Simulation summary

[r2SCAN meta-GGA] amorphous In-Zn oxide (In:Zn = 1:1), In atom (with a share of the trapped electrons; neighbours O at 2.08, 2.12, 2.47 and 2.56 Å; nearest metal Zn at 2.54 Å; 1.86 Å from the defect) at an O vacancy holding one H (charge -1; as H on metal; the missing O was bonded to 1 In and 2 Zn; nearest metals Zn at 1.7 Å, In at 1.9 Å, Zn at 2.0 Å, Zn at 3.1 Å and Zn at 3.4 Å) (remark: not checked against measurements; a learned potential made the glass; it may ionize in a larger cell; metals trap two of the electrons, and in HSE06 such forms are almost never as stable as charge +1; without the cell's charged background, about 0.2 eV higher per unit of positive charge; with the core hole its sign may differ): initial-state In 1s core-level binding energy shift relative to the In average in the defect-free film = -0.30 eV, initial-state contribution to the In 1s binding energy shift, referenced to the same atom with no defect present = -0.19 eV
[r2SCAN meta-GGA] an O vacancy near the interface of SiO2 on Si0.5Ge0.5(001) strained to Si, 0.9 Å into the Si0.5Ge0.5 from interface 1, total charge 0, reaction: Si-Si + HF → Si-F + H-Si (remark: one path at one site in one model; the reactants have a lower arrangement; not checked against measurements): forward activation energy = 0.75 eV, energy of reaction (final minus initial state) = -1.68 eV
[rev-vdW-DF2] hydroxylated α-Al2O3(0001), with 15.3 bridging OH per nm², band of the O-H stretch of weakly hydrogen-bonded OH bonded to two Al (one mode per cell) at the reacting site after the step O-MoCl4* + H2O → O-MoCl3(OH)* + HCl (earlier: MoCl5 binds at O-H and loses Cl as HCl), 1.4 nm² cell (remark: the product may have lower forms): mean length of the bonds involved in the stretch = 0.971 Å
[DFT-LDA] polar o-HfO2 with 6.25% of the cations replaced by Ag and 4.69% of the O sites left vacant as compensation, stress-free, Hf30Ag2O61 SQS supercell, one configuration (remark: not checked against measurements): lattice parameter a = 5.166 Å, b lattice parameter = 4.983 Å, lattice constant c = 5.036 Å
[r2SCAN meta-GGA] amorphous In-Ga-Zn oxide (In:Ga:Zn = 3:1:2), O atom (bonded to 3 In and 1 Ga; 3.96 Å from the defect) at an O vacancy with one H 2.1 Å away (charge -1; as H on metal; the missing O was bonded to 3 In; the metals nearest to the vacant site are In at 1.8 Å, In at 2.1 Å, In at 2.5 Å, In at 3.7 Å and In at 3.7 Å) (remark: not checked against measurements; a learned potential made the glass; the structure isn't a minimum in HSE06; it may ionize in a larger cell; metals trap two of the electrons, and in HSE06 such forms are almost never as stable as charge +1; without the cell's charged background, about 0.2 eV higher per unit of positive charge; with the core hole its sign may differ): initial-state O 1s core-level binding energy shift relative to the O average in the defect-free film = 0.42 eV, initial-state contribution to the O 1s binding energy shift, referenced to the same atom with no defect present = -0.03 eV
[HSE06 hybrid DFT] HfZrO4 (Pc), Si on Hf's site next to W on Hf's site, polar orthorhombic phase, Hf and Zr in alternate (001) planes, charge 0, spin 1, about C1 symmetry, nucleus: Zr with 7 O at 2.06 to 2.26 Å, 3.35 Å from the atom with the most spin (remark: hardly checked against measurements for such a metal; the isotropic part is numerically unsure by about 3 MHz; the isotropic part lacks core polarization): isotropic component of the ⁹¹Zr hyperfine tensor = -8.64 MHz
[HISS] an O vacancy with added N near the interface of amorphous HfO2 on amorphous SiO2, 1.5 Å into the amorphous SiO2 from interface 1 (remark: one site in one model; not checked against measurements): nitrogen binding energy (positive when bound, relative to the free atom) for a charge-conserving reaction at q = +1 = 4.35 eV, nitrogen binding energy (positive when bound, relative to the free atom) for a charge-conserving reaction at q = 0 = 5.34 eV, energy released on binding a free N atom, with the Fermi level at the valence-band maximum of amorphous HfO2 = -0.12 eV, binding energy E_b referenced to an isolated N atom, positive for a bound state, for the Fermi level at the middle of the amorphous HfO2 band gap = 4.67 eV, E_bind of N (isolated-atom reference, positive = stable against loss of the atom), E_F at the amorphous HfO2 CBM = 9.54 eV
[HSE06 on r2SCAN geometries] non-crystalline In–Ga–Zn oxide with [In]:[Ga]:[Zn] = 1:3:2, Zn atom (neighbours O at 1.93, 1.94, 1.97 and 2.03 Å; nearest metal Ga at 2.83 Å; 3.93 Å from the defect) at interstitial H (charge +1; as a hydroxyl; nearest metals Ga at 2.4 Å, In at 2.5 Å, In at 2.5 Å, Zn at 2.7 Å and Ga at 2.9 Å) (remark: such values missed their lab check; a learned potential made the glass): C_Q(⁶⁷Zn) = 16.3 MHz, EFG asymmetry parameter η = 0.69
[PBE0-D4//rev-vdW-DF2] solid Ti2(thd)2(OiPr)6, ordered model of a disordered molecular crystal, space group P-1, Z = 1 (primitive cell), hypothetical packing from the Hf analogue (remark: the same calculation in rev-vdW-DF2 missed its lab check on differences between like compounds; melting and decomposition are ignored; this method overstates metal-organics' vapor pressures, on average over tenfold; a very soft mode may overstate the entropy and pressure): decadic logarithm of the saturation pressure p_sat in Pa at 25 °C = -1.1, decadic logarithm of the saturation pressure p_sat in Pa at 125 °C = 4.5, decadic logarithm of the saturation pressure p_sat in Pa at 175 °C = 6.4, decadic logarithm of the saturation pressure p_sat in Pa at 225 °C = 7.9, sublimation point at 1 Torr = 348 K
[PBEsol on r2SCAN geometries] CoSi2 (Fm-3m), Cr substitutional on Co (Cr_Co): Cr site moment, m(Cr) = 1.18 μ_B
[HISS] (V_O + 2H) defect near the interface of Al2O3 with the GaN(0001) substrate, Al2O3/GaN interface #1 (Ga-polar, (0001)), 2.7 Å on the amorphous Al2O3 side (remark: one site in one model; shallow levels aren't counted; the passivant doesn't stay bonded at the defect; includes a wider rearrangement of the stack): stable charge state at the VBM of GaN = 4 e, thermodynamically stable charge state at E_F = E_CBM in GaN = 0.00 e
[RPBE on r2SCAN geometries] Ti2CN (I41/amd), Li migration by the vacancy mechanism, an ordered alloy, on Ti's site, paired with a vacancy of Ti (remark: the same calculation in r2SCAN missed its lab check): E_a for diffusion at constant c_v = 3.60 eV
[rev-vdW-DF2] atomic hydrogen adsorbed on the Si-terminated (110) surface of Mo3Si with 11.1 preadsorbed carbon atoms per nm², supercell area of 1.35 nm² (remark: this method missed its lab check on clean surfaces; the surface itself rearranges; the layer rearranges into a lower form than its reference; may include a further rebuilding of the surface): formation energy E_f with respect to gaseous H2 = -0.37 eV, change in adsorption energy relative to the clean surface (positive = weaker binding) = -0.28 eV
[r2SCAN meta-GGA] BN, PKA on the N sublattice, h-BN structure, bonded to 3 B, 192-atom cell, 0 K, r2SCAN+rVV10 lattice parameters, PKA direction [1 -0.27 -0.73 -0.74] in four-index notation, 64° off-bond, 0.7 Å impact parameter on the B atom 4.0 Å ahead, individual trajectory, recoil energy 29.7 eV (remark: not checked against measurements): stored energy E_stored of the displacement damage after structural relaxation = 9.35 eV
[RPBE//rev-vdW-DF2] reaction ScCp2Cl(g) + 2 SiH4(g) → ScSi(s) + 2 CpH(g) + SiH3Cl(g) + 3/2 H2(g) (remark: this method missed its lab check, putting depositions too far uphill): electronic reaction energy ΔE_r = 1.55 eV, free energy of reaction, ΔG_r, at 200 °C and a partial pressure of 1 bar for each gas = 0.63 eV, free energy of reaction, ΔG_r, at 300 °C and a partial pressure of 1 bar for each gas = 0.44 eV, free energy of reaction, ΔG_r, at 400 °C and a partial pressure of 1 bar for each gas = 0.24 eV
[PBEsol on HSE06 geometries] MgO (Fm-3m), B on Mg's site next to a vacancy of O, charge +2, spin 1/2, about Cs symmetry, nucleus: O with 6 Mg at 2.06 to 2.17 Å, 3.67 Å from the atom with the most spin, mean of 2 alike: ¹⁷O hyperfine coupling (A_xx + A_yy + A_zz)/3 = -17.6 MHz, anisotropic ¹⁷O hyperfine coupling constant b (A∥ = a + 2b) = -2.61 MHz, ¹⁷O quadrupolar coupling constant C_Q = -0.65 MHz, site spin magnetisation (Voronoi-cell integration) = 0.019 electrons
[DFT (PBEsol)] wurtzite AlN with Si on 6.25% of the cation sites and compensating vacancies on 2.08% of the cation sites, (0001) film at +3% biaxial strain, one quasi-random Al44Si3N48 cell, lowest unconstrained path found for polarization reversal in 48 formula units (remark: not checked against measurements): ferroelectric switching barrier = 58.3 meV per formula unit
[r2SCAN+rVV10] α-cristobalite SiO2(101) with 4.9 single silanols per nm², band of the bend of CH bonded to two C and Ru (mixed with the C-C stretch of CH bonded to two C and Ru; the 3rd highest in wavenumber of 6 such; 2 modes per cell) at the reacting site after the step O-H* + RuCpEt(CO)2 → O-Ru(C5H5)(CO)2* + C2H6, 1.6 nm² cell (remark: such values missed their lab check in r2SCAN+rVV10; the product may have lower forms): harmonic frequency ω of the band's lowest-frequency mode = 1075 cm^-1, position of the band's highest-lying mode in the harmonic approximation = 1081 cm^-1
[HSE06 + transition-state theory with r2SCAN prefactors] interstitial H in non-crystalline In-Sn oxide of metal ratio In:Sn = 9:1, mean across samples (remark: a learned potential made the glass; the activation energy is too high, to judge by measurements on In-Ga-Zn oxides): common logarithm of the defect's diffusion coefficient in cm² s⁻¹, charge state +1, 100 °C = -17.3, common logarithm of the defect's diffusion coefficient in cm² s⁻¹, charge state +1, 200 °C = -14.0, common logarithm of the defect's diffusion coefficient in cm² s⁻¹, charge state +1, 300 °C = -11.8, common logarithm of the defect's diffusion coefficient in cm² s⁻¹, charge state +1, 400 °C = -10.3
[harmonic transition-state theory on RPBE//rev-vdW-DF2] the reaction CH3CH2OH* → CH3CH2O* + H* on Mo(110) precovered with 5.3 I per nm², 1.12 nm² cell (remark: the layer rearranges into a higher form than its reference, and a lower one may exist): log10 of the reverse rate coefficient in s⁻¹ per surface site at 300 °C, for unit coverages of the reacting species = 5.0
[r2SCAN meta-GGA] interstitial O near the interface of amorphous Al2O3 on bixbyite In2O3(001), 2.7 Å into the amorphous Al2O3 from interface 2, bonded to 1 Al + 1 In + 1 O at charge +2, bonded to 2 Al + 2 In at charge -2, Fermi level at the VBM of bixbyite In2O3, against O2 molecules (remark: one site in one model; its depth differs with its charge; not checked against measurements): formation energy of the defect with charge q = +1 = 0.27 eV
[harmonic transition-state theory on rev-vdW-DF2] splitting of Ru(PF3)3* into co-products Ru(PF3)2* and PF3* on the (0001) face of ruthenium (remark: this method missed its lab check on barriers; a ligand is bound by another atom than usual; an earlier saddle may be higher): log10 of the reverse rate coefficient in s⁻¹ per surface site at 300 °C, for unit coverages of the reacting species = 7.4
[r2SCAN ΔSCF on r2SCAN+rVV10 geometries] clean Pd(111), As atom (bonded to 3 Pd of the surface) of reacted AsH3 (split into As (on Pd) and 3 × H (on Pd)), surface coverage 0.95 nm⁻² (remark: its lab check passed, but had no case like this; its calibration, in a metal, may not carry over; other products may be lower): E_B(As 3d5/2) (E_F = 0, calibrated to one experimental line) = 40.73 eV
[r2SCAN-D4/SMD//B3LYP-D4] Si–N bond cleavage in Si(NHSiH3)(OH)2-NHSiH3 (a silicon nitride cluster model) by HF2⁻ with NH4⁺ in aqueous solution, 1 M pre-complexed etchant, +3 explicit H2O, associative route (remark: this method missed its lab check; ωB97M-V's Si-N barriers are far below those from measured etch rates): Gibbs energy of activation at 25 °C taken as the largest increase from the reactants or any preceding minimum = 41.0 kJ mol⁻¹, log10 of the pseudo-first-order Eyring rate constant per bond in s⁻¹ at 25 °C and 1 mol/L preassociated etchant = 5.6
[r2SCAN meta-GGA] non-crystalline In–Ga–Zn oxide with [In]:[Ga]:[Zn] = 2:1:3, Ga atom (bonded to 4 O at 1.84 to 1.90 Å), melt-quench model no. 5, without defects (remark: such values missed their lab check; a learned potential made the glass): ⁷¹Ga quadrupole coupling C_Q (eQV_zz/h) = -12.3 MHz, EFG asymmetry parameter η = 0.60
[DFT-LDA] parallel bilayer of CdI2-type ZnBr2 on SnS2 sliding from AbC AbC to AbC BcA stacking, stacking sequence read from the bottom up, capital letters denote anions, lattice-matched by strain (remark: not checked against measurements): maximum restoring shear stress for interlayer sliding away from AbC AbC stacking = 324 MPa
[r2SCAN meta-GGA] W (Im-3m), ordered substitutional alloy with Ta occupying 1/16 of the W sites, neutral W15Ta supercell, space group Pm-3m, uniaxial tension along [100], transverse stresses relaxed (remark: not checked against measurements; earlier instabilities weren't tested; too small to tell from the k-mesh's error): solute-induced relative change in the host's ideal strength in tension = 1.2 %
[r2SCAN meta-GGA] an extra S atom in amorphous MoN, in one cell, at the highest saddle of the easiest endless path, with nearby atoms N 1.64, Mo 2.30, Mo 2.42, Mo 2.44, Mo 2.71, Mo 2.72 Å away, without zero-point energy (remark: not checked against measurements; a most stable site has a host atom moved to another place, and a lower one may have been missed; an unconverged hop may be higher; for H in metallic glasses such barriers are mostly above the measured ones; a learned potential made the glass): diffusion activation energy E_D = 3.99 eV
[optB88-vdW on rev-vdW-DF2 geometries] bare tetragonal SrTiO3(001), TiO2-ended, ordered monolayer of the phosphonic acid C4H11O3P (R-PO(OH)2 → RPO3H* + H*, R = butyl, H* on a surface anion) (remark: this kind of calculation missed its lab check; at one density or more, a proton has passed between the heads, so the equation gives their average form): grafting density σ with minimum energy per molecule (σ = 2.2, 3.3 or 4.95) = 3.30 molecules/nm²
[r2SCAN+rVV10] 2×1 reconstruction of clean Si0.75Ge0.25(001), band of the bend of SiH bonded to three Si (2 modes per cell) at the reacting site after the step AsH3(g) → AsH2* + H* (at the two atoms of one dimer (bare Si and bare Si)), 2.4 nm² surface cell (remark: the product may have lower forms): intensity-weighted harmonic frequency ΣI_iω_i/ΣI_i = 625 cm^-1, harmonic frequency with H replaced by D = 463 cm^-1
[r2SCAN+rVV10] F2 on the clean bixbyite In2O3(111) surface, adsorbed without dissociation, 0.56/nm² (remark: not checked against measurements; at best metastable, as a reacted form is lower in r2SCAN+rVV10): E_ads (negative for stable adsorption) = -0.38 eV
[RPBE on rescaled r2SCAN geometries] WC (P-6m2), freestanding 1.28-nm-thick (0001)-oriented thin film, 9 atomic layers, W-terminated on both sides, ordered N adlayer of 6.8 atoms/nm² on the top surface (remark: this method missed its lab check on elements' work functions): average work function of the top and bottom surfaces = 5.28 eV